Calculated properties

Crystal & Space group & Theory & Remark & Formation energy [eV atom⁻¹] & experimental value \\
\hline
anatase TiO$_{2}$ & - & LDA & - & -3.5 & formation enthalpy -939.7 kJ/mol, or -3.246 eV/atom (anatase, 298 K) \\
Mn1 Ni1 Pb1 Rh1 & F$\bar{4}$3m, cubic & PET-OMat-S (machine-learned potential) & - & 0.1 & - \\
Al1 In1 N2 Ti4 & P$\bar{6}$m2, hexagonal & PW91 & doubtful: it includes the strain energy of another functional's geometry & -1.2 & - \\
Au1 Co1 Fe1 & Pmm2, orthorhombic & PBE & doubtful: it includes the strain energy of another functional's geometry & 0.2 & - \\
Ag3 Au2 Cu1 Sn2 & Amm2, orthorhombic & r²SCAN & doubtful: it includes the strain energy of another functional's geometry & 0.0 & - \\
Mo1 N2 Ti1 & P$\bar{6}$m2, hexagonal & optB88-vdW & - & -1.1 & - \\
CrMoO6 & Pmm2 & PBEsol & - & -1.7 & - \\
Al2 Ba1 O6 Ti1 & P4/mmm, tetragonal & PBE & - & -2.6 & - \\
Hf1 Se8 Zr3 & C2/m, monoclinic & PBE & - & -1.3 & - \\
Ag1 Au1 Cu2 & Pmm2, orthorhombic & PBE & doubtful: it includes the strain energy of another functional's geometry & 0.1 & - \\
Si1 Te2 Ti1 & Pmm2, orthorhombic & rev-vdW-DF2 & - & -0.2 & - \\
Al2 N1 P1 & P3m1, trigonal & PET-MAD-S 1.6 (machine-learned potential) & - & -0.8 & - \\
Pt1 Sn1 Y1 & F$\bar{4}$3m, cubic & r²SCAN & - & -1.1 & - \\
Co2 Ge6 Mn3 Ru1 & Cmmm, orthorhombic & PET-OMat-S (machine-learned potential) & - & -0.2 & - \\
F6 K1 Ta1 & P4$_{2}$/mcm, tetragonal & PBE & doubtful: it includes the strain energy of another functional's geometry & -3.3 & - \\
Al1 O6 Sm2 Ti1 & R$\bar{3}$, rhombohedral & LAK & doubtful: it includes the strain energy of another functional's geometry & -3.5 & - \\